Computed values

When an O atom (bonded to 3 In and 1 Zn; 2.47 Å from the defect) at an O vacancy holding one H (charge -1; as H on metal; the missing O was bonded to 3 In; nearest metals In at 1.7 Å, In at 1.9 Å, In at 2.3 Å, Zn at 3.0 Å and In at 3.8 Å) in In-Zn-O in the amorphous phase (In:Zn at. ratio 5:1) is calculated with DFT-r2SCAN (remark: such values missed their lab check; a learned potential made the glass; it may ionize in a larger cell; metals trap two of the electrons, and in HSE06 such forms are almost never as stable as charge +1), the C_Q(¹⁷O) is 2.08 MHz and the electric-field-gradient (EFG) asymmetry η is 0.78.

We ran DFT-r2SCAN on an O atom (bonded to 1 In and 3 Zn at 1.94 to 2.19 Å) in amorphous In-Ga-Zn oxide (In:Ga:Zn = 2:1:3) (defect-free, quenched sample 3) (remark: such values missed their lab check; a learned potential made the glass) and found that its C_Q(¹⁷O) is 1.42 MHz and its electric-field-gradient (EFG) asymmetry η is 0.63.

When an O atom (bonded to 1 In, 1 Ga and 1 Zn; 3.48 Å from the defect) at an O vacancy with one H 3.6 Å away (charge -1; as H on metal; the missing O was bonded to 2 In and 1 Zn; the metals nearest to the vacant site are Zn at 1.4 Å, Ga at 1.5 Å, In at 2.4 Å, Zn at 2.9 Å and Zn at 3.5 Å) in a-InGaZnO₄ model prepared by cooling at 3 K/ps is calculated with DFT-r2SCAN (remark: such values missed their lab check; a learned potential made the glass; metals trap two of the electrons, and in HSE06 such forms are almost never as stable as charge +1), the C_Q(¹⁷O) is 5.18 MHz and the electric-field-gradient (EFG) asymmetry η is 0.28.

When an O atom (bonded to 2 In, 1 Ga and 1 Zn; 3.00 Å from the defect) at interstitial H (charge +1; as a hydroxyl; nearest metals In at 2.6 Å, Ga at 2.7 Å, In at 2.7 Å, In at 2.9 Å and In at 3.0 Å) in amorphous indium gallium zinc oxide with an atomic ratio of In:Ga:Zn = 3:1:1 is calculated with DFT-r2SCAN (remark: such values missed their lab check; a learned potential made the glass), the C_Q(¹⁷O) is -2.11 MHz and the electric-field-gradient (EFG) asymmetry η is 0.43.

When an O atom (bonded to 1 In and 3 Zn; 3.35 Å from the defect) at an O vacancy (charge 0; the missing O was bonded to 4 Zn; nearest metals Zn at 1.6 Å, Zn at 1.7 Å, Zn at 1.8 Å, Zn at 1.8 Å and Ga at 3.5 Å) in amorphous In-Ga-Zn oxide (In:Ga:Zn = 1:1:4) is calculated with HSE06 on r²SCAN geometries (remark: such values missed their lab check; a learned potential made the glass), the C_Q(¹⁷O) is -2.97 MHz.

When an O atom (bonded to 3 Ga; 3.25 Å from the defect) at an O vacancy holding one H (charge +1; as H on metal; the missing O was bonded to 1 In and 2 Ga; nearest metals Ga at 1.6 Å, In at 2.3 Å, Ga at 2.7 Å, Ga at 2.9 Å and Ga at 3.2 Å) in In-Ga-O in the amorphous phase (In:Ga at. ratio 1:5) is calculated with HSE06 on r²SCAN geometries (remark: such values missed their lab check; a learned potential made the glass; includes a lasting rearrangement of the glass), the C_Q(¹⁷O) is 6.16 MHz.

When an O atom (bonded to 1 Ga and 3 Zn at 1.82 to 2.07 Å) in Ga-Zn-O in the amorphous phase (Ga:Zn at. ratio 1:5) (undefected host, quenched structure no. 5) is calculated with HSE06 on r²SCAN geometries (remark: such values missed their lab check; a learned potential made the glass), the C_Q(¹⁷O) is -3.05 MHz.

When an O atom (bonded to 2 In and 1 Ga; 3.75 Å from the defect) at an O vacancy (charge +2; the missing O was bonded to 1 In and 2 Ga; nearest metals Ga at 2.4 Å, In at 2.5 Å, Ga at 2.5 Å, In at 3.1 Å and Ga at 3.6 Å) in In-Ga-O in the amorphous phase (In:Ga at. ratio 1:2) is calculated with HSE06 on r²SCAN geometries (remark: such values missed their lab check; a learned potential made the glass; includes a lasting rearrangement of the glass), the C_Q(¹⁷O) is 5.65 MHz.

We ran LAK on r²SCAN geometries on an O atom (bonded to 2 In and 1 Ga; 3.15 Å from the defect) at interstitial H (charge -1; as H on metal; nearest metals In at 1.8 Å, In at 2.0 Å, In at 2.1 Å, Ga at 3.2 Å and In at 3.5 Å) in In-Ga-O in the amorphous phase (In:Ga at. ratio 2:1) (remark: such values missed their lab check; a learned potential made the glass; usually not the lowest form at this charge) and found that its C_Q(¹⁷O) is 4.09 MHz.

We ran DFT-r2SCAN on an O atom (bonded to 2 Ga and 1 Zn; 2.71 Å from the defect) at interstitial H (charge -1; as H on metal; nearest metals Ga at 1.6 Å, Zn at 2.6 Å, Ga at 2.8 Å, Zn at 2.9 Å and In at 3.0 Å) in amorphous In-Ga-Zn oxide (In:Ga:Zn = 1:2:1) (remark: such values missed their lab check; a learned potential made the glass; usually not the lowest form at this charge; includes a lasting rearrangement of the glass) and found that its C_Q(¹⁷O) is 4.78 MHz and its electric-field-gradient (EFG) asymmetry η is 0.14.

When an O atom (bonded to 4 In; 3.68 Å from the defect) at interstitial H (charge +1; as a hydroxyl; nearest metals In at 2.5 Å, Ga at 2.5 Å, Zn at 2.9 Å, In at 2.9 Å and In at 3.1 Å) in amorphous indium gallium zinc oxide with an atomic ratio of In:Ga:Zn = 5:1:3 is calculated with HSE06 on r²SCAN geometries (remark: such values missed their lab check; a learned potential made the glass; includes a lasting rearrangement of the glass), the C_Q(¹⁷O) is 3.67 MHz.

We ran LAK on r²SCAN geometries on an O atom (bonded to 3 Ga; 2.63 Å from the defect) at interstitial H (charge -1; as H on metal; nearest metals Ga at 1.6 Å, Ga at 2.3 Å, Ga at 2.6 Å, Ga at 3.0 Å and Ga at 3.2 Å) in Ga-Zn-O in the amorphous phase (Ga:Zn at. ratio 5:1) (remark: such values missed their lab check; a learned potential made the glass; usually not the lowest form at this charge) and found that its C_Q(¹⁷O) is 5.81 MHz.